amino-functionalized HfO<sub>2</sub>(001) (monoclinic phase, μ-NH<sub>2</sub> coverage 3.8/nm², μ-OH coverage 3.8/nm²), reaction [C4H9S]* + HfCl4 → Cl* + [C4H9S]HfCl3 at a full inhibitor layer of butanethiol (bound by BuSH + NH2* → C4H9S* + NH3; 3.8 per nm²), less one molecule per cell,, A = 1.06 nm², P = 10 Pa by transition-state theory on r2SCAN+rVV10 (remark: not checked against measurements; in the adsorbed product the ligand only bridges to the surface; no saddle was found; the product can fall back, so it assumes a further step that takes 1 s; the products lie above the transition state; the slab has a lower form; with estimated vibrations) → log10 of the net rate per site in s⁻¹ at 150 °C, for this reaction in the absence of competing ones -9.5, log10 of the net rate per site in s⁻¹ at 250 °C, for this reaction in the absence of competing ones -5.9, log10 of the net rate per site in s⁻¹ at 350 °C, for this reaction in the absence of competing ones -1.7